First-principles data

| Formula | Case | Theory | Remark | Result |
|---|---|---|---|---|
| bare W(110) | reaction C2H5S* + H2 → EtSH + H* at a full inhibitor layer of ethanethiol (bound by EtSH → C2H5S* + ½ H2; 6.1 per nm²), 1.48 nm² cell, gas at 10 Pa | transition-state theory on rev-vdW-DF2//r²SCAN+rVV10 | r2SCAN+rVV10 missed its lab check on layers' densities and losses; a higher saddle may lie on the way; an unconfirmed saddle; the loss may only thin the layer; the saddle covers only an earlier part of the step | base-10 logarithm of the per-site net rate in s⁻¹ at 150 °C, assuming no competing reactions -10.9; base-10 logarithm of the per-site net rate in s⁻¹ at 250 °C, assuming no competing reactions -7.5; base-10 logarithm of the per-site net rate in s⁻¹ at 350 °C, assuming no competing reactions -5.2; base-10 logarithm of the per-site net rate in s⁻¹ at 450 °C, assuming no competing reactions -3.6 |
| MoOF$_{4}$-reacted amorphous WO$_{3}$ (4.1 OH/nm², tungsten native-oxide model), i.e. after O-H* + MoOF$_{4}$ → O-MoOF$_{3}$* + HF | reaction MoOF3* + H2 → MoHOF2* + HF, A = 1.46 nm², P = 10 Pa | transition-state theory on optB88-vdW//r²SCAN+rVV10 | not checked against measurements; one patch of a glass that a learned potential made; the precursor's own reaction is doubtful | base-10 logarithm of the per-site net rate in s⁻¹ at 150 °C, assuming no competing reactions -14.6; base-10 logarithm of the per-site net rate in s⁻¹ at 250 °C, assuming no competing reactions -10.8; base-10 logarithm of the per-site net rate in s⁻¹ at 350 °C, assuming no competing reactions -8.3; base-10 logarithm of the per-site net rate in s⁻¹ at 450 °C, assuming no competing reactions -6.6 |
| bare copper(111) | reaction Ru(tmm)(CO)3 → Ru(tmm)(CO)2* + CO* (Ru(tmm)(CO)3 = tricarbonyl(trimethylenemethane)ruthenium) at a full inhibitor layer of isopropanol (bound by iPrOH → C3H7O* + ½ H2; 3.4 per nm²), A = 1.48 nm² per cell | rev-vdW-DF2//r²SCAN+rVV10 | not checked against measurements; the inhibitors move aside, over an unknown barrier | reaction energy with the products still adsorbed, referenced to the separated reactants 0.88 eV |
| Si(100)-(2×1), with one H on each dimer atom, carrying the product of Si-H* + Ru(EtCp)(dmpd) → Si-Ru(EtCp)* + Hdmpd | reaction Ru(EtCp)* + H2 → RuH* + EtCpH, A = 1.18 nm² per cell | HSE06-D3(BJ)//r²SCAN+rVV10 | not checked against measurements; other bonds change too; the reference surface relaxed to a lower form | reaction energy with the products still adsorbed, referenced to the separated reactants -1.06 eV; reaction energy including product desorption, relative to the separated reactants 1.26 eV; desorption energy of the gaseous by-product 2.32 eV |
| bare ruthenium(0001) | reaction Hf(NMe2)4 → C8H23HfN4* + H* (by C-H scission; Hf(NMe2)4 = tetrakis(dimethylamido)hafnium) at a full inhibitor layer of p-toluidine (bound by toluidine → C7H8N* + ½ H2; 1.9 per nm²), A = 1.57 nm², P = 10 Pa | transition-state theory on r²SCAN+rVV10 | not checked against measurements; an unconfirmed saddle; with estimated vibrations | log10(A / s⁻¹) for the reaction from the adsorbed state at 250 °C 8.6; log10 of the first-order rate constant for reaction of the adsorbed species, in s⁻¹, at 250 °C -3.2 |
| Si$_{0.5}$Ge$_{0.5}$(100) terminated with OH on the Si atom and H on the Ge atom of every dimer, on alternate sides of the row | reaction Ru(EtCp)2 → Ru(EtCp)* + EtCp* (with further changes of bonds, opening one of the surface's Si-Ge bonds; Ru(EtCp)2 = bis(ethylcyclopentadienyl)ruthenium), A = 1.22 nm² per cell | r²SCAN+rVV10 | this method missed its lab check on barriers; a higher saddle may lie on the way; one random arrangement of the alloy | energy barrier with respect to the adsorbed state 3.41 eV; transition-state energy relative to the separated reactants 2.42 eV |
| a-SiO$_{2}$ surface covered with fluorine at 4.1 atoms/nm² | reaction MoOCl4 → MoOCl3* + Cl*, A = 1.45 nm², P = 10 Pa | transition-state theory on rev-vdW-DF2//r²SCAN+rVV10 | this method missed its lab check on sticking probabilities; one patch of a glass that a learned potential made; the slab has a lower form; with estimated vibrations | log10 of the first-order rate constant for reaction of the adsorbed species, in s⁻¹, at 250 °C -13.3 |
| clean, unfunctionalized surface of amorphous HfO$_{2}$ | reaction Ru(tmm)(CO)3 → Ru(tmm)(CO)2* + CO (Ru(tmm)(CO)3 = tricarbonyl(trimethylenemethane)ruthenium) at a full inhibitor layer of (dimethylamino)trimethylsilane (bound by SiMe3(NMe2) → SiC3H9* + C2H6N*; 0.8 per nm²), A = 1.19 nm², P = 10 Pa | transition-state theory on HSE06-D3(BJ)//r²SCAN+rVV10 | not checked against measurements; one patch of a glass that a learned potential made; with estimated vibrations | Arrhenius E$_{a}$ of the reaction from the adsorbed state at 250 °C 1.79 eV; log10 of the first-order rate constant for reaction of the adsorbed species, in s⁻¹, at 250 °C -4.2; lg(k$_{rev}$/s⁻¹), T = 250 °C 7.5; log10 of the reaction probability at 250 °C -11.7 |